First-principles data

compound	system	method	remark	transition level above valence band of monolayer WS2 (+2/+1) [eV]	transition level below conduction band of monolayer WS2 (+2/+1) [eV]	transition level above valence band of amorphous HfO2 (+2/+1) [eV]	transition level below conduction band of amorphous HfO2 (+2/+1) [eV]
an O vacancy near the interface of amorphous HfO2 on monolayer WS2	3.0 Å into the amorphous HfO2 from interface 2, at a site bonded to 4 Hf	HSE06+D3(BJ)	one site in one model; one charge is only metastable; a nearby site is lower; a lower state of another sort isn't counted; a lower structure may be missing; this method missed its lab check	2.24	-0.17	3.56	1.99